Calculated properties

DFT (PBEsol) predicts that CuPt [P4/mmm] (remark: doubtful: the cell and its end members may not have kept one structure) has a mixing enthalpy (reference states: Pt and Cu, both in space group Fm-3m) of -115.2 meV per atom.